First-principles data

With r²SCAN, we obtain for MnFe3Ga2 (C2/c) a magnetic moment of 1.66 μB/atom. With r²SCAN, we obtain for the (01-12) surface of delafossite CuGaO$_2$ (R-3m) an ionization energy of 4.92 eV. Calculations on B23C18N23 (P-6m2) with r²SCAN yield a magnetic moment of 0.00 μB/atom. Calculations on GeKNaO$_5$Ti (Cmme) with r²SCAN yield a compression modulus of 87 GPa. With r²SCAN, we obtain for N$_2$TaY (P6$_3$/mmc) a magnetic moment of 0.00 μB/atom. With r2SCAN+rVV10, we obtain for AlLaO$_6$Te (P-31c) a theoretical density of 5.59 g/cc, a signed distance to the hull of all other phases (positive above) of -18 meV per atom and a crystal binding energy relative to isolated atoms of 5.71 eV/atom. With r²SCAN, we obtain for AsOsS (P2$_1$) a theoretical density of 9.81 g/cc and a crystal binding energy relative to isolated atoms of 4.94 eV/atom. Experiment gives AsOsS (arsenopyrite type, P21/c) a density of 10.03 g/cm³ (298 K, X-ray density). Calculations on La$_2$Lu$_3$MoSb$_2$Y (Pmm2) with r²SCAN yield a theoretical density of 7.67 g/cc, a signed distance to the hull of all other phases (positive above) of 223 meV per atom, a crystal binding energy relative to isolated atoms of 4.43 eV/atom and a Fermi-level density of states of 0.66 per eV per atom. Calculations on Al$_2$NiS$_3$ (Cmc2$_1$) with r²SCAN yield a compression modulus of 98 GPa. Calculations on CaLi$_2$O$_4$Ti (Pnma) with r²SCAN yield a theoretical density of 2.95 g/cc, a signed distance to the hull of all other phases (positive above) of 32 meV per atom and a crystal binding energy relative to isolated atoms of 5.59 eV/atom. With r²SCAN, we obtain for Au$_5$Be$_{10}$Rh$_7$ (R-3m) a theoretical density of 11.34 g/cc, a signed distance to the hull of all other phases (positive above) of 74 meV per atom, a crystal binding energy relative to isolated atoms of 4.69 eV/atom and a Fermi-level density of states of 0.36 per eV per atom. Calculations on the (010) surface of O$_5$SbV (P2$_1$2$_1$2$_1$) with r²SCAN yield a surface formation energy of 0.95 J/m^2. Calculations on Al$_3$Ga$_5$O$_{14}$Ti (P1) with GGA-PBEsol yield a theoretical density of 5.37 g/cc and a signed distance to the hull of all other phases (positive above) of 44 meV per atom. Calculations on Hf12Hg3Pb2B6Bi5 (P-6m2) with r2SCAN+rVV10 yield an E$_f$ of -0.48 eV/atom. With r²SCAN, we obtain for GeAs (C2/c) a theoretical density of 4.68 g/cc, a signed distance to the hull of all other phases (positive above) of 27 meV per atom and a crystal binding energy relative to isolated atoms of 3.41 eV/atom. In the lab, GeAs (tetragonal high-pressure phase (distorted NaCl), quenched, I4mm) shows a density of 6.1 g/cm³ (X-ray density). Calculations on the (001) surface of ordered Ta$_{1.25}$Nb$_{0.75}$O$_5$ (C2/m) with r²SCAN yield a surface formation energy of 0.65 J/m^2.